Sc9In2GaN3 [P-3m1]
functional: PET-OMat-S (machine-learned potential)
single-crystal elastic constant C44: 83.50 GPa
isotropic Poisson ratio (VRH): 0.185
longitudinal wave velocity of the polycrystalline aggregate: 6.823 km/s
polycrystalline transverse sound velocity: 4.243 km/s
Debye temperature (elastic): 535.5 K

InAlWSe6 [P-31c]
functional: PET-MAD-S 1.6 (machine-learned potential)
single-crystal elastic constant C44: 20.25 GPa
isotropic Poisson ratio (VRH): 0.326
longitudinal wave velocity of the polycrystalline aggregate: 4.020 km/s
polycrystalline transverse sound velocity: 2.043 km/s
Debye temperature (elastic): 238.7 K

Hf4TiNbN6 [P3m1]
functional: PET-OMat-S (machine-learned potential)
single-crystal elastic constant C44: 173.6 GPa
isotropic Poisson ratio (VRH): 0.275
longitudinal wave velocity of the polycrystalline aggregate: 6.175 km/s
polycrystalline transverse sound velocity: 3.441 km/s
Debye temperature (elastic): 509.2 K

Ta2Ag9Ni [P4/mmm]
functional: SevenNet-0 (machine-learned potential)
remark: doubtful: it relaxed to a cell whose proportions differ from the given one's by over 8%
single-crystal elastic constant C44: 32.48 GPa
isotropic Poisson ratio (VRH): 0.416
longitudinal wave velocity of the polycrystalline aggregate: 3.480 km/s
polycrystalline transverse sound velocity: 1.319 km/s
Debye temperature (elastic): 171.4 K

LiCuIn2Se4 [I-42m]
functional: MACE-MPA-0 (machine-learned potential)
single-crystal elastic constant C44: 23.83 GPa
isotropic Poisson ratio (VRH): 0.316
longitudinal wave velocity of the polycrystalline aggregate: 3.507 km/s
polycrystalline transverse sound velocity: 1.818 km/s
Debye temperature (elastic): 204.4 K

Sc4NiPt2Au [R-3m]
functional: PET-OMat-S (machine-learned potential)
single-crystal elastic constant C44: 35.38 GPa
isotropic Poisson ratio (VRH): 0.354
longitudinal wave velocity of the polycrystalline aggregate: 4.176 km/s
polycrystalline transverse sound velocity: 1.984 km/s
Debye temperature (elastic): 253.6 K

PbSrPBr [R3m]
functional: PET-OMat-S (machine-learned potential)
single-crystal elastic constant C44: 7.72 GPa
isotropic Poisson ratio (VRH): 0.244
longitudinal wave velocity of the polycrystalline aggregate: 2.639 km/s
polycrystalline transverse sound velocity: 1.536 km/s
Debye temperature (elastic): 158.8 K

IrCo4Ag3 [P3m1]
functional: PET-OMat-S (machine-learned potential)
single-crystal elastic constant C44: 29.57 GPa
isotropic Poisson ratio (VRH): 0.351
longitudinal wave velocity of the polycrystalline aggregate: 4.391 km/s
polycrystalline transverse sound velocity: 2.103 km/s
Debye temperature (elastic): 292.3 K

CdMnSn [P4/nmm]
functional: MACE-MPA-0 (machine-learned potential)
remark: not the ground state
single-crystal elastic constant C44: 11.28 GPa
highest Γ-point phonon frequency of the simulation cell: 161.7 cm-1
isotropic Poisson ratio (VRH): 0.334
longitudinal wave velocity of the polycrystalline aggregate: 3.176 km/s
polycrystalline transverse sound velocity: 1.587 km/s
Debye temperature (elastic): 191.5 K

BaMnAs [P4/nmm], at 4.5 GPa
functional: DFT (PBEsol)
single-crystal elastic constant C44: -0.69 GPa
maximum local spin moment: 1.859 μB
Hill shear modulus: 14.21 GPa
isotropic Young's modulus in the Voigt–Reuss–Hill (VRH) scheme: 38.08 GPa
isotropic Poisson ratio (VRH): 0.340

NbWSi3C5 [P3m1]
functional: SevenNet-l3i5 (machine-learned potential)
single-crystal elastic constant C44: 27.72 GPa
isotropic Poisson ratio (VRH): 0.360
longitudinal wave velocity of the polycrystalline aggregate: 6.562 km/s
polycrystalline transverse sound velocity: 3.068 km/s
Debye temperature (elastic): 453.8 K

PtPd6Cu [P4/mmm]
functional: PET-OMat-S (machine-learned potential)
single-crystal elastic constant C44: 69.20 GPa
isotropic Poisson ratio (VRH): 0.379
longitudinal wave velocity of the polycrystalline aggregate: 4.312 km/s
polycrystalline transverse sound velocity: 1.903 km/s
Debye temperature (elastic): 259.8 K

PbSbNO2 [P4/mmm]
functional: CHGNet 0.3.0 (machine-learned potential)
single-crystal elastic constant C44: 52.04 GPa
isotropic Poisson ratio (VRH): 0.336
longitudinal wave velocity of the polycrystalline aggregate: 5.188 km/s
polycrystalline transverse sound velocity: 2.577 km/s
Debye temperature (elastic): 358.9 K

In2Al3P5 [R3m]
functional: PET-OMat-S (machine-learned potential)
single-crystal elastic constant C44: 34.13 GPa
isotropic Poisson ratio (VRH): 0.273
calculated Vickers hardness (empirical relation): 5.829 GPa
longitudinal wave velocity of the polycrystalline aggregate: 6.055 km/s
polycrystalline transverse sound velocity: 3.386 km/s
Debye temperature (elastic): 394.8 K

thallium antimony ditelluride [R3m]
functional: DFT (PBEsol)
single-crystal elastic constant C44: 21.07 GPa
isotropic Poisson ratio (VRH): 0.291
longitudinal wave velocity of the polycrystalline aggregate: 2.786 km/s
polycrystalline transverse sound velocity: 1.513 km/s
Debye temperature (elastic): 156.9 K

In4Al2P3As3 [P3m1]
functional: PET-MAD-S 1.6 (machine-learned potential)
single-crystal elastic constant C44: 26.85 GPa
isotropic Poisson ratio (VRH): 0.288
calculated Vickers hardness (empirical relation): 4.835 GPa
longitudinal wave velocity of the polycrystalline aggregate: 4.856 km/s
polycrystalline transverse sound velocity: 2.649 km/s
Debye temperature (elastic): 300.0 K

Y5SbBi4 [I4/m]
functional: MACE-MPA-0 (machine-learned potential)
single-crystal elastic constant C44: 21.33 GPa
isotropic Poisson ratio (VRH): 0.254
longitudinal wave velocity of the polycrystalline aggregate: 3.574 km/s
polycrystalline transverse sound velocity: 2.053 km/s
Debye temperature (elastic): 214.8 K

GeSc2HfO6 [P-6m2]
functional: SevenNet-l3i5 (machine-learned potential)
single-crystal elastic constant C44: 48.84 GPa
isotropic Poisson ratio (VRH): 0.398
longitudinal wave velocity of the polycrystalline aggregate: 5.659 km/s
polycrystalline transverse sound velocity: 2.327 km/s
Debye temperature (elastic): 333.4 K

In4Al3NSb6 [R3m]
functional: PET-OMat-S (machine-learned potential)
single-crystal elastic constant C44: 17.42 GPa
isotropic Poisson ratio (VRH): 0.389

MoPd7 [I4/mmm]
functional: MEAM (force field)
single-crystal elastic constant C44: 82.20 GPa
isotropic Poisson ratio (VRH): 0.378
longitudinal wave velocity of the polycrystalline aggregate: 4.888 km/s
polycrystalline transverse sound velocity: 2.168 km/s
Debye temperature (elastic): 296.9 K

La4Pb3 [R-3]
functional: PET-MAD-S 1.6 (machine-learned potential)
single-crystal elastic constant C44: 25.21 GPa
isotropic Poisson ratio (VRH): 0.314
longitudinal wave velocity of the polycrystalline aggregate: 2.967 km/s
polycrystalline transverse sound velocity: 1.545 km/s
Debye temperature (elastic): 158.6 K

FePdNi2N [P4/mmm]
functional: MACE-MPA-0 (machine-learned potential)
single-crystal elastic constant C44: 82.33 GPa
isotropic Poisson ratio (VRH): 0.314
longitudinal wave velocity of the polycrystalline aggregate: 5.606 km/s
polycrystalline transverse sound velocity: 2.918 km/s
Debye temperature (elastic): 436.9 K

LiVC2O6 [R-3]
functional: DFT (r2SCAN)
single-crystal elastic constant C44: 30.24 GPa
maximum local spin moment: 1.688 μB
isotropic Poisson ratio (VRH): 0.257
longitudinal wave velocity of the polycrystalline aggregate: 6.729 km/s
polycrystalline transverse sound velocity: 3.849 km/s
Debye temperature (elastic): 608.2 K

TiW4 [I4/m]
functional: EAM (force field)
single-crystal elastic constant C44: 140.0 GPa
isotropic Poisson ratio (VRH): 0.277
longitudinal wave velocity of the polycrystalline aggregate: 5.099 km/s
polycrystalline transverse sound velocity: 2.834 km/s
Debye temperature (elastic): 371.5 K